Calculated properties

Within harmonic transition-state theory on optB88-vdW//rev-vdW-DF2, the decomposition of *Al(CH3)3 to *Al(CH3)2 and *CH3 on (CH3)3CN-modified Mo(110) ((CH3)3CN coverage 2.9 nm⁻²) (surface cell area 1.75 nm²) (remark: the same calculation in rev-vdW-DF2 missed its lab check on clean surfaces' barriers; any barrier to entering the layer is left out; may be too fast, as any rise to the separated fragments isn't counted) is found to have a log10 of the unblocked reaction probability per gas-surface encounter at 300 °C (no blocking by the layer) of -2.8.